Within r²SCAN+rVV10, the band of the antisymmetric deformation of CH3 bonded to C (2 modes per cell) at the reacting site after the step O-MoCl4* + BEt3 → O-MoEtCl3* + BEt2Cl (earlier: MoCl5 binds at O-H and loses Cl as HCl) on α-cristobalite SiO2(101) surface with 4.9 single silanol groups per nm² (computational cell 1.6 nm² in area) (remark: such values missed their lab check in r2SCAN+rVV10; the product may have lower forms) is found to have an intensity-weighted band centre (harmonic) of 1466 cm-1 and a harmonic wavenumber with deuterium substituted for hydrogen of 1061 cm-1.
Within r²SCAN on r²SCAN+rVV10 geometries, a surface O atom (bonded to 2 Hf, and to Al of the adsorbate; 0.1 Å above the adsorbate-free surface's top heavy atom) beside intact adsorbed AlMe2Cl on bare monoclinic-phase HfO2 (001) substrate (at a coverage of 0.95/nm²) (remark: the surface is metastable, as it has a lower form; a bond of the surface opens) is found to have a ground-state partial charge on O from Bader analysis of -1.45 e and a q_Bader(O) with the core hole (hole charge included) of -0.86 e.
Within r²SCAN ΔSCF on r²SCAN+rVV10 geometries, a C atom (in C5H7O2; bonded to 3 H and C; one of 2 alike) of reacted acetylacetone (enol) (split into C5H7O2 (on C) and H (on C)) on unpassivated diamond (100) 2×1 with symmetric dimers (at a coverage of 0.99/nm²) (remark: other products may be lower) is found to have a binding energy E_b of the carbon 1s level with respect to the vacuum level of the surface without adsorbates (calibrated to one measured line) of 290.10 eV, a C 1s core-level shift with respect to the substrate line of -0.85 eV, a C 1s initial-state shift vs. the substrate line of -1.85 eV and a relaxation contribution to the C 1s chemical shift with respect to the substrate peak of 1.00 eV.
Within r2SCAN, an O atom (bonded to 4 In; to 3 In and 1 Ga without the defect; 2.27 Å from the defect) at an O vacancy (charge +2; the missing O was bonded to 4 In; nearest metals In at 1.8 Å, In at 2.3 Å, In at 2.5 Å, In at 2.8 Å and Ga at 3.5 Å) in a-InGaO (In:Ga = 2:1) (remark: such values missed their lab check; a learned potential made the glass; includes a lasting rearrangement of the glass) is found to have a ¹⁷O quadrupole coupling C_Q (eQV_zz/h) of 5.13 MHz and an electric field gradient asymmetry parameter of 0.83.
Within r2SCAN, an O atom (bonded to 2 In and 1 Zn; 2.64 Å from the defect) at an O vacancy holding two H (charge 0; as two H on metals; the missing O was bonded to 3 In and 1 Zn; nearest metals In at 1.7 Å, Zn at 2.3 Å, In at 2.4 Å, In at 2.7 Å and In at 3.6 Å) in a-InZnO (In:Zn = 1:3) (remark: not checked against measurements; a learned potential made the glass; with the core hole its sign may differ) is found to have an initial-state O 1s binding energy relative to the average for oxygen in the defect-free film of -0.44 eV and an initial-state contribution to the O 1s binding energy shift, referenced to the same atom with no defect present of 0.02 eV.
Within RPBE//rev-vdW-DF2, the reaction SiH4* + F* → SiH3* + HF* on Ir(211) precovered with 12.8 F per nm² (slab area 1.09 × 10⁻¹⁴ cm² per cell) (remark: the layer rearranges into a higher form than its reference, and a lower one may exist; an adsorbed state may be short-lived; a pose with a barely broken bond is lower; the products may have a lower form, or attract) is found to have a reverse activation energy relative to the separately adsorbed products of 1.79 eV.
a single Nb adatom on clean TiC(100) was studied in r²SCAN+rVV10, where its distance to the closest C atom at the energetically most favorable site equals 2.02 Å, its height above the topmost atom of the clean surface at the most stable adsorption site equals 1.73 Å, its Bader partial charge at the energetically preferred site equals 0.81 e and its adatom spin moment magnitude (Hirshfeld) at the preferred adsorption site equals 0.00 μ_B.
Within PBEsol, a rutile cell of 16 TiO2 formula units in which 1 Pb and 2 Ta occupy Ti sites (most stable ordering identified (P1), optimized at zero stress, undistorted rutile axes labeled so that a ≤ b) (remark: the same calculation in r2SCAN+rVV10 missed its lab check; the rutile cell can't hold a distortion that may lower it; the cell is polar, so this may be a frozen ferroelectric's response; undoped rutile TiO2 comes out much too soft) is found to have a frequency of the soft mode polarized along a of 65 cm-1, a frequency of the soft mode polarized along b of 65 cm-1 and a soft-mode frequency along the c axis of 46 cm-1.
gaseous Zn(SiH3) (name: (silyl)zinc) was studied in binary-encounter-Bethe (BEB) theory on G0W0 levels//ωB97X-D3(BJ) (remark: not checked against measurements), where its electron-impact ionisation rate coefficient for Maxwellian electrons at kT = 2 eV equals 7.9e-16 m³/s, its electron-impact ionisation rate coefficient for Maxwellian electrons at kT = 3 eV equals 4.2e-15 m³/s, its electron-impact ionisation rate coefficient for Maxwellian electrons at kT = 5 eV equals 2e-14 m³/s and its electron-impact ionisation rate coefficient for Maxwellian electrons at kT = 10 eV equals 7.9e-14 m³/s.
interstitial O near the interface of amorphous HfO2 on amorphous Al2O3 (5.8 Å into the amorphous HfO2 from interface 1, bonded to 3 Hf + 1 O at charge +2, bonded to 4 Hf at charge -2) was studied in HISS (remark: one site in one model; a metastable level in HSE06; the same calculation in HSE06 missed its lab check), where its (+2/+1) charge transition level above the a-HfO2 VBM equals 1.78 eV and its (+1/0) charge transition level above the a-HfO2 VBM equals 1.37 eV.
nitrogen-doped 2H-MoS2 (P63/mmc) at a doping level of 7.7×10²⁰ atoms/cm³ (2.08% S-site substitution) (bulk layered structure, periodically repeated neutral impurities, r2SCAN+rVV10 lattice of the pure host, spin-orbit coupling not included) was studied in TASK on r²SCAN+rVV10 geometries (remark: the same calculation in HSE06 missed its lab check), where its c-axis optical mass m*_opt (undoped host, rigid bands, same hole concentration) equals 1.02 m0 and its optical mass for E ⊥ c in the rigid-band model of the undoped crystal at matched hole density equals 0.748 m0.
Within DD-r²SCAN, a La substitutional on Al (La(Al)) in corundum (Al2O3) (total spin moment of 2 μB in the +2 charge state and 1 μB in the +1 charge state) (remark: such values missed their lab check) is found to have a vertical photoluminescence energy for electron capture at charge +2 of 6.82 eV, a vertical photoionisation energy for electron release from charge state +1 of 10.13 eV and a vertical photoionisation energy for hole release from charge state +2 of 3.33 eV.